amorphous Ga-Zn-O with Ga:Zn = 5:1, O atom (bonded to 2 Ga and 1 Zn; 3.81 Å from the defect) at two interstitial H from a split H2 (charge 0; as one H on metal and a hydroxyl; the metals nearest to either H are Ga at 1.6 Å, Ga at 2.4 Å, Ga at 2.5 Å, Zn at 2.8 Å and Ga at 3.0 Å) / LAK on r2SCAN geometries (remark: such values missed their lab check; a learned potential made the glass) / ¹⁷O quadrupolar coupling constant C_Q 4.76 MHz
amorphous phase of In-Ga-Zn-O with 1:4:1 cation stoichiometry, O atom (bonded to 1 In, 1 Ga and 1 Zn; 3.48 Å from the defect) at an O vacancy (charge 0; the missing O was bonded to 1 In, 1 Ga and 1 Zn; nearest metals In at 2.3 Å, Zn at 2.3 Å, Ga at 2.6 Å, Ga at 2.6 Å and Zn at 3.2 Å) / DFT (r2SCAN) (remark: such values missed their lab check; a learned potential made the glass; it may ionize in a larger cell; includes a lasting rearrangement of the glass) / ¹⁷O quadrupolar coupling constant C_Q 4.25 MHz / η (EFG) 0.63
amorphous phase of In-Ga-Zn-O with 3:1:1 cation stoichiometry, O atom (bonded to 3 In; 2.65 Å from the defect) at an O vacancy with one H 2.7 Å away (charge -1; as H on metal; the missing O was bonded to 4 In; the metals nearest to the vacant site are In at 1.9 Å, In at 2.3 Å, In at 2.6 Å, In at 2.7 Å and In at 2.8 Å) / DFT (r2SCAN) (remark: such values missed their lab check; a learned potential made the glass; it may ionize in a larger cell; metals trap two of the electrons, and in HSE06 such forms are almost never as stable as charge +1) / ¹⁷O quadrupolar coupling constant C_Q -5.66 MHz / η (EFG) 0.76
amorphous phase of In-Ga-Zn-O with 2:3:1 cation stoichiometry, O atom (bonded to 1 In and 2 Ga; 3.05 Å from the defect) at an O vacancy (charge +2; the missing O was bonded to 1 In and 2 Ga; nearest metals Ga at 2.0 Å, In at 2.0 Å, Ga at 3.0 Å, Ga at 3.1 Å and Ga at 3.5 Å) / DFT (r2SCAN) (remark: such values missed their lab check; a learned potential made the glass) / ¹⁷O quadrupolar coupling constant C_Q 5.22 MHz / η (EFG) 0.84
amorphous In-Ga-Zn oxide (In:Ga:Zn = 2:1:3), O atom (bonded to 2 In and 1 Zn; 3.77 Å from the defect) at two interstitial H from a split H2 (charge 0; as one H on metal and a hydroxyl; the metals nearest to either H are Zn at 1.7 Å, Zn at 1.8 Å, Zn at 2.2 Å, In at 2.6 Å and In at 2.8 Å) / DFT (r2SCAN) (remark: such values missed their lab check; a learned potential made the glass; the sign means little, as η is near 1) / ¹⁷O quadrupolar coupling constant C_Q 4.58 MHz / η (EFG) 0.92
amorphous In-Ga-O with In:Ga = 3:1, O atom (bonded to 1 In and 2 Ga at 1.84 to 2.12 Å), quenched structure 6, no defects / LAK on r2SCAN geometries (remark: such values missed their lab check; a learned potential made the glass) / ¹⁷O quadrupolar coupling constant C_Q 4.22 MHz
amorphous Ga-Zn-O with Ga:Zn = 1:2, O atom (bonded to 1 Ga and 3 Zn; to 1 Ga and 2 Zn without the defect; 3.58 Å from the defect) at an O vacancy holding one H (charge -1; as H on metal; the missing O was bonded to 2 Ga and 1 Zn; nearest metals Zn at 1.8 Å, Ga at 1.9 Å, Ga at 2.1 Å, Zn at 2.7 Å and Ga at 3.4 Å) / LAK on r2SCAN geometries (remark: such values missed their lab check; a learned potential made the glass; metals trap two of the electrons, and in HSE06 such forms are almost never as stable as charge +1) / ¹⁷O quadrupolar coupling constant C_Q 3.34 MHz
amorphous In-Ga-O with In:Ga = 1:1, O atom (bonded to 2 In and 1 Ga; 3.31 Å from the defect) at an O vacancy holding one H (charge +1; as H on metal; the missing O was bonded to 1 In and 2 Ga; nearest metals Ga at 1.9 Å, In at 2.2 Å, Ga at 2.4 Å, Ga at 2.9 Å and Ga at 3.5 Å) / LAK on r2SCAN geometries (remark: such values missed their lab check; a learned potential made the glass) / ¹⁷O quadrupolar coupling constant C_Q 4.25 MHz
amorphous phase of In-Ga-Zn-O with 10:1:1 cation stoichiometry, O atom (bonded to 4 In at 2.11 to 2.46 Å), quenched structure 7, no defects / LAK on r2SCAN geometries (remark: such values missed their lab check; a learned potential made the glass) / ¹⁷O quadrupolar coupling constant C_Q 1.52 MHz
amorphous Ga-Zn oxide (Ga:Zn = 1:1), O atom (bonded to 1 Ga and 3 Zn at 1.88 to 2.10 Å), defect-free, quenched sample 4 / LAK on r2SCAN geometries (remark: such values missed their lab check; a learned potential made the glass) / ¹⁷O quadrupolar coupling constant C_Q 1.85 MHz
amorphous In-Ga oxide (In:Ga = 1:5), O atom (bonded to 1 In and 2 Ga; to 1 In and 3 Ga without the defect; 2.66 Å from the defect) at an O vacancy holding one H (charge -1; as H on metal; the missing O was bonded to 3 Ga; nearest metals Ga at 2.0 Å, Ga at 2.2 Å, Ga at 2.2 Å, Ga at 3.4 Å and In at 3.5 Å) / LAK on r2SCAN geometries (remark: such values missed their lab check; a learned potential made the glass; it may ionize in a larger cell; metals trap two of the electrons, and in HSE06 such forms are almost never as stable as charge +1) / ¹⁷O quadrupolar coupling constant C_Q 5.82 MHz
amorphous phase of In-Ga-Zn-O with 3:2:1 cation stoichiometry, O atom (bonded to 1 In, 2 Ga and 1 Zn at 1.98 to 2.15 Å), quenched structure 6, no defects / LAK on r2SCAN geometries (remark: such values missed their lab check; a learned potential made the glass) / ¹⁷O quadrupolar coupling constant C_Q 1.94 MHz
amorphous phase of In-Ga-Zn-O with 5:1:3 cation stoichiometry, O atom (bonded to 1 Ga and 2 Zn; 2.87 Å from the defect) at an O vacancy holding two H (charge 0; as two H on metals; the missing O was bonded to 2 In, 1 Ga and 1 Zn; nearest metals Zn at 2.1 Å, Ga at 2.1 Å, In at 2.2 Å, In at 2.3 Å and In at 3.4 Å) / DFT (r2SCAN) (remark: such values missed their lab check; a learned potential made the glass; the sign means little, as η is near 1) / ¹⁷O quadrupolar coupling constant C_Q 4.23 MHz / η (EFG) 0.92
amorphous In-Zn-O with In:Zn = 5:1, O atom (bonded to 3 In and 1 Zn; 2.43 Å from the defect) at an O vacancy holding two H (charge +2; as one H on metal and a hydroxyl; the missing O was bonded to 3 In; nearest metals In at 2.0 Å, In at 2.3 Å, In at 2.7 Å, Zn at 2.8 Å and In at 3.5 Å) / DFT (r2SCAN) (remark: such values missed their lab check; a learned potential made the glass) / ¹⁷O quadrupolar coupling constant C_Q 2.62 MHz / η (EFG) 0.22
amorphous In-Ga-Zn oxide (In:Ga:Zn = 5:1:6), O atom (bonded to 3 In at 2.06 to 2.11 Å), defect-free, quenched sample 6 / r2SCAN with semicore states (remark: such values missed their lab check; a learned potential made the glass) / ¹⁷O quadrupolar coupling constant C_Q 4.89 MHz
amorphous phase of In-Ga-Zn-O with 3:1:2 cation stoichiometry, O atom (bonded to 3 In and 1 Zn; 3.89 Å from the defect) at interstitial H (charge -1; as H on metal; nearest metals Zn at 1.7 Å, In at 1.8 Å, In at 2.8 Å, In at 2.8 Å and Ga at 3.4 Å) / HSE06 on r2SCAN geometries (remark: such values missed their lab check; a learned potential made the glass; usually not the lowest form at this charge) / ¹⁷O quadrupolar coupling constant C_Q -2.21 MHz
amorphous In-Ga-O with In:Ga = 2:1, O atom (bonded to 4 In at 2.10 to 2.48 Å), quenched structure 5, no defects / r2SCAN with semicore states (remark: such values missed their lab check; a learned potential made the glass) / ¹⁷O quadrupolar coupling constant C_Q 2.52 MHz
amorphous In-Zn-O with In:Zn = 2:1, O atom (bonded to 3 In and 1 Zn at 2.04 to 2.41 Å), quenched structure 7, no defects / r2SCAN with semicore states (remark: such values missed their lab check; a learned potential made the glass; the sign means little, as η is near 1) / ¹⁷O quadrupolar coupling constant C_Q -3.28 MHz
amorphous Ga-Zn-O with Ga:Zn = 2:1, O atom (bonded to 3 Ga and 1 Zn at 1.85 to 2.29 Å), quenched structure 3, no defects / LAK on r2SCAN geometries (remark: such values missed their lab check; a learned potential made the glass) / ¹⁷O quadrupolar coupling constant C_Q 2.16 MHz
amorphous phase of In-Ga-Zn-O with 1:1:2 cation stoichiometry, O atom (bonded to 2 Ga and 1 Zn; 3.37 Å from the defect) at interstitial H (charge -1; as H on metal; nearest metals Zn at 1.7 Å, Ga at 1.7 Å, Zn at 2.6 Å, Ga at 3.2 Å and In at 3.3 Å) / HSE06 on r2SCAN geometries (remark: such values missed their lab check; a learned potential made the glass; usually not the lowest form at this charge; includes a lasting rearrangement of the glass) / ¹⁷O quadrupolar coupling constant C_Q 5.58 MHz
amorphous In-Ga-Zn oxide (In:Ga:Zn = 1:3:2), O atom (bonded to 2 In and 2 Zn; 2.59 Å from the defect) at interstitial H (charge -1; as a hydroxyl; nearest metals Zn at 2.4 Å, Ga at 2.4 Å, In at 2.7 Å, Zn at 2.8 Å and Zn at 2.8 Å) / LAK on r2SCAN geometries (remark: such values missed their lab check; a learned potential made the glass; metals trap two of the electrons, and in HSE06 such forms are almost never as stable as charge +1) / ¹⁷O quadrupolar coupling constant C_Q 1.48 MHz
amorphous phase of In-Ga-Zn-O with 1:2:1 cation stoichiometry, O atom (bonded to 1 In and 2 Ga; to 1 In, 2 Ga and 1 Zn without the defect; 2.59 Å from the defect) at an O vacancy holding two H (charge +2; as one H on metal and a hydroxyl; the missing O was bonded to 2 In, 1 Ga and 1 Zn; nearest metals Zn at 2.0 Å, In at 2.2 Å, In at 2.3 Å, Ga at 2.5 Å and In at 3.4 Å) / HSE06 on r2SCAN geometries (remark: such values missed their lab check; a learned potential made the glass) / ¹⁷O quadrupolar coupling constant C_Q 4.91 MHz
amorphous phase of In-Ga-Zn-O with 2:1:2 cation stoichiometry, O atom (of a hydroxyl; neighbours In at 2.16 Å (which has 5 O), In at 2.22 Å (5 O), Zn at 2.33 Å (5 O); H at 0.981 Å; 0.98 Å from the defect) at two interstitial H from a split H2 (charge 0; as one H on metal and a hydroxyl; the metals nearest to either H are Zn at 1.6 Å, In at 2.7 Å, In at 2.8 Å, Zn at 2.8 Å and In at 3.1 Å) / LAK on r2SCAN geometries (remark: such values missed their lab check; a learned potential made the glass) / ¹⁷O quadrupolar coupling constant C_Q -5.59 MHz / η (EFG) 0.49
amorphous Ga₂O₃ (a-Ga₂O₃), O atom (bonded to 3 Ga; 3.19 Å from the defect) at an O vacancy holding one H (charge +1; as H on metal; the missing O was bonded to 3 Ga; nearest metals Ga at 1.8 Å, Ga at 2.2 Å, Ga at 2.3 Å, Ga at 3.1 Å and Ga at 3.6 Å) / HSE06 on r2SCAN geometries (remark: such values missed their lab check; a learned potential made the glass) / ¹⁷O quadrupolar coupling constant C_Q 3.88 MHz
amorphous phase of In-Ga-Zn-O with 4:1:1 cation stoichiometry, O atom (bonded to 3 In; 3.71 Å from the defect) at interstitial H (charge -1; as H on metal; nearest metals Zn at 1.7 Å, In at 1.8 Å, Ga at 2.8 Å, In at 3.3 Å and In at 3.4 Å) / LAK on r2SCAN geometries (remark: such values missed their lab check; a learned potential made the glass; usually not the lowest form at this charge) / ¹⁷O quadrupolar coupling constant C_Q 3.99 MHz
amorphous Ga-Zn-O with Ga:Zn = 1:5, O atom (bonded to 1 Ga and 3 Zn; 2.92 Å from the defect) at an O vacancy (charge 0; the missing O was bonded to 1 Ga and 3 Zn; nearest metals Zn at 1.4 Å, Zn at 1.8 Å, Zn at 1.9 Å, Ga at 3.0 Å and Zn at 3.4 Å) / LAK on r2SCAN geometries (remark: such values missed their lab check; a learned potential made the glass; includes a lasting rearrangement of the glass) / ¹⁷O quadrupolar coupling constant C_Q -4.15 MHz
amorphous phase of In-Ga-Zn-O with 2:1:1 cation stoichiometry, O atom (bonded to 2 In and 1 Ga; 3.82 Å from the defect) at interstitial H (charge +1; as a hydroxyl; nearest metals Ga at 2.3 Å, In at 2.6 Å, In at 2.8 Å, Ga at 3.1 Å and In at 3.2 Å) / LAK on r2SCAN geometries (remark: such values missed their lab check; a learned potential made the glass; includes a lasting rearrangement of the glass) / ¹⁷O quadrupolar coupling constant C_Q 4.67 MHz
amorphous In-Zn-O with In:Zn = 1:2, O atom (bonded to 4 Zn; 2.93 Å from the defect) at an O vacancy holding two H (charge +2; as one H on metal and a hydroxyl; the missing O was bonded to 2 In and 2 Zn; nearest metals Zn at 1.9 Å, In at 2.4 Å, Zn at 2.7 Å, In at 2.7 Å and Zn at 3.1 Å) / LAK on r2SCAN geometries (remark: such values missed their lab check; a learned potential made the glass) / ¹⁷O quadrupolar coupling constant C_Q -3.50 MHz
amorphous In-Ga-O with In:Ga = 1:2, O atom (bonded to 2 In and 1 Ga; 3.20 Å from the defect) at interstitial H (charge +1; as a hydroxyl; nearest metals Ga at 2.5 Å, In at 2.9 Å, In at 2.9 Å, Ga at 3.0 Å and Ga at 3.2 Å) / LAK on r2SCAN geometries (remark: such values missed their lab check; a learned potential made the glass; the structure isn't a minimum in HSE06) / ¹⁷O quadrupolar coupling constant C_Q 5.25 MHz
amorphous In-Zn-O with In:Zn = 1:1, O atom (neighbours Zn at 1.91 Å (which has 4 O), Zn at 2.00 Å (4 O), Zn at 2.01 Å (4 O), In at 2.13 Å (4 O); 2.89 Å from the defect) at an O vacancy (charge 0; the missing O was bonded to 1 In and 2 Zn; nearest metals Zn at 1.4 Å, Zn at 1.7 Å, In at 1.9 Å, Zn at 3.4 Å and Zn at 3.5 Å) / HSE06 on r2SCAN geometries (remark: such values missed their lab check; a learned potential made the glass) / ¹⁷O quadrupolar coupling constant C_Q -1.66 MHz / η (EFG) 0.42
amorphous In-Zn-O with In:Zn = 1:3, O atom (bonded to 2 In and 2 Zn; 3.31 Å from the defect) at interstitial H (charge -1; as H on metal; nearest metals Zn at 1.6 Å, In at 1.9 Å, Zn at 2.7 Å, Zn at 3.0 Å and Zn at 3.1 Å) / LAK on r2SCAN geometries (remark: such values missed their lab check; a learned potential made the glass; usually not the lowest form at this charge) / ¹⁷O quadrupolar coupling constant C_Q 1.81 MHz
amorphous phase of In-Ga-Zn-O with 1:3:6 cation stoichiometry, O atom (bonded to 3 Ga at 1.85 to 1.93 Å), quenched structure 7, no defects / r2SCAN with semicore states (remark: such values missed their lab check; a learned potential made the glass) / ¹⁷O quadrupolar coupling constant C_Q 5.50 MHz